At the rev-vdW-DF2 level, the band of the symmetric C-H stretch of CH2 bonded to C and Zn (one mode per cell) at the reacting site after the step Hf-O-H* + ZnEt2 → Hf-O-ZnEt* + C2H6 (earlier: HfCl4 binds at O-H and loses Cl as HCl, then H2O replaces the grafted group's Cl with OH, releasing HCl (three times)) on α-cristobalite SiO2(101) slab bearing 4.9 single silanols (≡Si-OH) per square nanometer of surface (simulation cell of 1.6 nm²) (remark: not checked against measurements; the product may have lower forms) shows an integrated IR absorption intensity per cell, polarised along the surface normal of 6.3 km/mol.